DFT results

Task: estimate the DFT (PBEsol) result for In₆AlAs₇ (No. 119) (under uniaxial strain of -3% in the [110] direction).
Answer: cell volume per atom 27.1 Å³ per atom

Q: What does DFT (PBE) give for a sheet of WSSe?
A: The average electron effective mass is 0.34 mₑ.

Task: estimate the HSE06@PBE result for Ba2LaNbO6 (Fm-3m).
Answer: theoretical electronic band gap 4.87 eV

Task: estimate the rSCAN result for GaB₂N₃ (No. 44).
Answer: average electron effective mass 0.42 mₑ